Simulation summary

WMoO6 (I4/mmm) (+1.5% biaxial strain in the (100) plane) was studied in HSE06@PBE, where its calculated minimum vertical band gap equals 1.895 eV.
vacancy-ordered double perovskite Cs2SnBr6 (Fm-3m) was studied in HSE06@PBE, where its calculated minimum vertical band gap equals 2.469 eV.
Within PBE, InGa2AlO6 (R3) (+2% uniaxial strain parallel to [0001]) is found to have a calculated minimum vertical band gap of 2.415 eV.
Within GW (G0W0@PBE), half-Heusler TiNiSi (under biaxial strain of -2.4% in the (110) plane) is found to have a calculated minimum vertical band gap of 1.921 eV.
Within PBE0, RuSe2 (Pnnm) (uniaxially strained by -2.4% along [010], zero transverse strain) is found to have a calculated minimum vertical band gap of 2.650 eV.
Within PBEsol, In6AlP5As2 (R3m) is found to have a calculated minimum vertical band gap of 0.325 eV.
spinel Y2CdS4 (under biaxial strain of -3% in the (001) plane) was studied in PBE0, where its calculated minimum vertical band gap equals 2.781 eV.
A freestanding sheet of Mo3S5Te (ε_biax = +1% in plane) was studied in HSE06@PBE, where its calculated minimum vertical band gap equals 2.083 eV.
Hf3ZrO8 (P-4m2) was studied in GW (G0W0@PBE), where its calculated minimum vertical band gap equals 6.078 eV.
PbHfN2 (P3m1) was studied in HSE06, where its calculated minimum vertical band gap equals 1.810 eV.
ZrSiO4 (F-43m) (with the lattice vectors of GeSiO4) was studied in PBE, where its calculated minimum vertical band gap equals 5.112 eV.
Pb3Sn2S5 (C2/m) (applied [100]–[010] shear of +2.25%) was studied in HSE06, where its calculated minimum vertical band gap equals 0.371 eV.
Within AM05, CuF (P6_3mc) is found to have a calculated minimum vertical band gap of 0.439 eV.
Within PBEsol, In2Ga2SSe3 (P3m1) (-3% uniaxial strain parallel to [11-20]) is found to have a calculated minimum vertical band gap of 0.527 eV.
Within B3LYP, spinel MgIn2O4 is found to have a calculated minimum vertical band gap of 3.912 eV.
Within PBE, Ag2TaNbO6 (R3) (under biaxial strain of +1% in the (0001) plane) is found to have a calculated minimum vertical band gap of 2.194 eV.
In experiments on unstrained BaTiO3 (Pm-3m), the band gap is 3.41 eV (thermal gap from high-temperature equilibrium conductivity (above 600 C), conductivity minimum vs PO2). cubic perovskite BaTiO3 (uniaxially strained by +3% along [111], zero transverse strain) was studied in GW (G0W0@PBE), where its calculated minimum vertical band gap equals 3.026 eV.
Within HSEsol, SnGe2Te3 (P-3m1) (under biaxial strain of +2% in the (0001) plane) is found to have a calculated minimum vertical band gap of 0.379 eV.
Within PBEsol, HfWO5 (Pm) (+2% biaxial strain in the (001) plane) is found to have a calculated minimum vertical band gap of 0.625 eV.
Within B3LYP, B2Al3P4As (R3m) is found to have a calculated minimum vertical band gap of 1.979 eV.
Within PBE+D4, AgAsO3 (C2/c) is found to have a calculated minimum vertical band gap of 0.986 eV.
Ge3Si13 (Cm) (-0.8% biaxial strain in the (001) plane) was studied in PBE, where its calculated minimum vertical band gap equals 0.926 eV.
ordered AlP0.5Sb0.5 (R3m) (under biaxial strain of -1.6% in the (0001) plane) was studied in HSE06, where its calculated minimum vertical band gap equals 1.179 eV.
Within GW (G0W0@PBE), BeSeO4 (I-4) is found to have a calculated minimum vertical band gap of 7.738 eV.